Simulation summary

an O vacancy with added S near the interface of SiO$_{2}$ on the polar faces of 4H-SiC (0.7 Å into the amorphous SiO2 from interface 2, the C face, (000-1), of 4H-SiC against SiO2) was studied in HISS (remark: one site in one model; one charge is only metastable; the same calculation in HSE06 missed its lab check), where its (0/-1) charge transition level above the VBM of 4H-SiC equals 4.69 eV, its (0/-2) charge transition level above the VBM of 4H-SiC equals 4.44 eV and its (-1/-2) charge transition level above the VBM of 4H-SiC equals 4.20 eV.